Compound  Space group  System  Theory  Result
WMoGe4  C2/m  -  r2SCAN  electronic density of states near the Fermi level (within about 0.2 eV) 0.182 states/eV per atom; isotropically averaged Drude plasma energy 2.481 eV; direction-averaged ρλ 47.96 10⁻¹⁶ Ω m²
Cd9Li  #123  -  PBEsol  electronic density of states near the Fermi level (within about 0.2 eV) 0.331 states/eV per atom; C11 61.03 GPa; C12 54.90 GPa; C13 46.71 GPa; C33 42.48 GPa; C44 -14.08 GPa
Zr4PdZn  #123  -  PBEsol  electronic density of states near the Fermi level (within about 0.2 eV) 0.676 states/eV per atom; G_Hill 47.71 GPa; isotropic Young's modulus in the Voigt–Reuss–Hill (VRH) scheme 126.4 GPa; C11 184.8 GPa; C12 83.88 GPa; C13 104.2 GPa
MoAuAl  #107  on the lattice of NbAuAl  rSCAN  electronic density of states near the Fermi level (within about 0.2 eV) 0.869 states/eV per atom; mean Fermi speed 3.032 10⁵ m/s